Simulation summary

scalar-relativistic r2SCAN run on isolated Li⁰–Zn⁰ atom pair, lowest electronic state found, head-on collision, by centre-of-mass energy (remark: not checked against measurements) finished: distance of closest approach r_0 at E = 1 eV = 1.901 Å, distance of closest approach r_0 at E = 3 eV = 1.566 Å, distance of closest approach r_0 at E = 10 eV = 1.182 Å, distance of closest approach r_0 at E = 30 eV = 0.887 Å, distance of closest approach r_0 at E = 100 eV = 0.636 Å, distance of closest approach r_0 at E = 300 eV = 0.4325 Å
HSE06 run on P21/c ZrO2 with 3.12% of the cations replaced by Lu and 3.12% by Nb, stress-free, one quasi-random Zr30LuNbO64 cell finished: average low-frequency dielectric constant at constant strain = 19.6, smallest principal component of the clamped static dielectric tensor = 16.3, middle eigenvalue of the static dielectric tensor at fixed strain = 20.3, largest principal static ε_r at constant strain = 22.1
LAK on r2SCAN geometries run on amorphous Ga-Zn-O with Ga:Zn = 1:5, 60 Zn atoms, defect-free, quenched sample 1 (remark: such values missed their lab check; a learned potential made the glass) finished: absolute zinc-67 quadrupolar coupling C_Q averaged over all zinc atoms = 22.7 MHz, average absolute nuclear quadrupole coupling constant (C_Q) of ⁶⁷Zn for the 3 sites with 3-fold oxygen coordination = 52.4 MHz, average absolute nuclear quadrupole coupling constant (C_Q) of ⁶⁷Zn for the 54 sites with 4-fold oxygen coordination = 21.2 MHz, average absolute nuclear quadrupole coupling constant (C_Q) of ⁶⁷Zn for the 3 sites with 5-fold oxygen coordination = 20.5 MHz
LDA run on wurtzite Al0.75Sc0.25N:Zr with 6.25% cation-site substitution and 2.08% of cation sites vacant for charge compensation, (0001) film at 0% biaxial strain, one quasi-random Al32Sc12Zr3N48 cell (remark: not checked against measurements) finished: a-axis lattice parameter = 3.260 Å, lattice constant c = 4.857 Å
HSE06 at r2SCAN's lattice run on 4H-SiC in P63mc, C on Si's site next to interstitial C, 4H polytype, charge -1, Cs symmetry finished: carbon–carbon bond distance (shortest in the defect centre) = 1.432 Å
r2SCAN-D4//ωB97X-D3(BJ) run on electron-attachment-induced fragmentation of vapor-phase NbCl5(NH3) into NbCl4(NH3)⁻ and neutral Cl (remark: not checked against measurements) finished: thermochemical threshold E_th(0 K) = 1.09 eV
DD-PBE0 run on single F-for-O substitution in an amorphous oxide with cation composition In:Ga:Zn = 1:1:2, at an O site originally bonded to Zn at 1.97 Å, Zn at 2.07 Å, In at 2.13 Å, In at 2.29 Å (remark: a learned potential made the glass; not checked against measurements; one site in one model; the ion has left its site, so it's more like an interstitial near a neutral vacancy; includes a lasting rearrangement of the glass) finished: charge-state transition level (+1/-1) under the CBM = -0.39 eV
rev-vdW-DF2 run on cyclo[CCCCHCHCH] adsorbed on Si/Ti-terminated C54-TiSi2(131) (axes a < b < c) finished: net Bader charge of the adsorbate = -1.98 e, Δφ on adsorption at 1.11 nm² per adsorbate = -0.13 eV, highest adsorbate normal-mode frequency (harmonic approximation) = 3077 cm⁻¹
r2SCAN+rVV10 run on hydroxylated rutile SnO2(110), with 4.7 terminal OH and 4.7 bridging OH per nm², reaction O-H* + HfCl4 → O-HfCl3* + HCl (first ligand exchange), 1.29 nm² cell (remark: sensitive to the slab's thickness) finished: Bader charge of the reacting O atom at the transition state = -1.29 e, Bader charge of the reacting H atom at the transition state = 0.58 e, Bader charge of the reacting Hf atom at the transition state = 2.56 e, Bader charge of the reacting Cl atom at the transition state = -0.70 e
r2SCAN with HSE06 band edges run on rhombohedral AlF3, N interstitial defect (remark: a lower state may be missing; the guest may have taken a host atom's site; a further charge may be stable) finished: minimum stable charge state = -3 e
r2SCAN run on one H substituting for O in amorphous In-Sn-Zn oxide (In:Sn:Zn = 1:1:1), charge +1, with H bonded to Sn at 1.89 Å, In at 1.96 Å, In at 2.36 Å, and 2.58 Å from the nearest O (remark: a learned potential made the glass; this method's wavenumbers just missed their lab check) finished: highest H vibrational frequency in the harmonic approximation = 1403 cm⁻¹, Bader charge of H = -0.48 e
HSE06 run on near-interface Si dangling bond with two C and one N back-bonds at nitrided SiO₂ on 4H-SiC(112̄0), 0.7 Å into the 4H-SiC from interface 2 (remark: one site in one model) finished: net spin magnetic moment in charge state +1 = 0.00 μB, nearest-neighbor distance of the Si atom, to N, charge state +1 = 1.703 Å, intrinsic atomic orbital (IAO) partial charge of Si in charge state +1 = 1.29 e